First-principles data

formula & system & method & remark & result \\
\hline
4H-SiC(0001) with a monolayer of H (one on each outermost Si atom) & etch step (*C)3Si• + COF2(g) → (*C)3SiF + COF(g) (the dangling bond taking F from COF2), computational cell spanning 0.98 nm² in the surface plane & r²SCAN+rVV10 & on the hexagonally stacked one of this polytype's two terraces & interatomic distance between the newly bonded Si and F atoms in the product 1.61 Å \\
α-quartz SiO₂(10-10) with a vicinal silanol density of 7.6 nm⁻² & etch step (*O)2SiF2 + HF(g) → (*O)SiF3 + *OH (HF breaking the Si-O back bond, with a neighbouring group of the surface as the proton's relay; once the site has reacted with 1 HF), computational cell spanning 1.31 nm² in the surface plane & r²SCAN+rVV10 & - & interatomic distance between the newly bonded Si and F atoms in the product 1.57 Å; product-state O-H distance, shorter of the two newly formed bonds 0.97 Å; length of the longer of the two newly formed O-H bonds in the product 0.98 Å \\